crystal	symmetry	case	theory	result
cubic TiN	No. 225	fully relaxed (001)[100] shear deformation	DFT-r2SCAN	strain normal to the plane (at 21% shear strain) 2.3 %; strain normal to the plane (at 24.5% shear strain) 3.6 %; strain normal to the plane (at 28% shear strain) 5.6 %; strain normal to the plane (at 31.5% shear strain) 8.5 %; strain normal to the plane (at 35% shear strain) 12.5 %
tetragonal ZrO$_2$	No. 137	tetragonal structure, in shear on (011) along [100], other stresses relaxed	DFT-r2SCAN	strain normal to the plane (at 1.4% shear strain) 0.0 %; strain normal to the plane (at 2.4% shear strain) 0.0 %; strain normal to the plane (at 3% shear strain) -0.1 %; strain normal to the plane (at 3.5% shear strain) -0.1 %; strain normal to the plane (at 3.9% shear strain) -0.2 %; strain normal to the plane (at 4.4% shear strain) -0.2 %
MoSi2	I4/mmm	C11b structure, under a constant hydrostatic pressure of 8 GPa, in shear on (110) along [1-11], other stresses relaxed, stress and strain counted from the hydrostatic state	DFT-r2SCAN	strain normal to the plane (at 1.4% shear strain) 0.0 %; strain normal to the plane (at 3.5% shear strain) 0.1 %; strain normal to the plane (at 7% shear strain) 0.3 %; strain normal to the plane (at 10.5% shear strain) 0.8 %; strain normal to the plane (at 14% shear strain) 1.3 %; strain normal to the plane (at 17.5% shear strain) 2.0 %
Si	Fd-3m	ordered alloy with Zn on 1 of 16 Si sites, neutral Si15Zn cell of symmetry F-43m, in shear on (111) along [11-2], other stresses relaxed	DFT-r2SCAN	strain normal to the plane (at 21% shear strain) -0.5 %; strain normal to the plane (at 24.5% shear strain) -0.6 %; strain normal to the plane (at 28% shear strain) -0.7 %; strain normal to the plane (at 31.5% shear strain) -0.8 %; strain normal to the plane (at 35% shear strain) -1.2 %; strain normal to the plane (at 38.5% shear strain) -1.6 %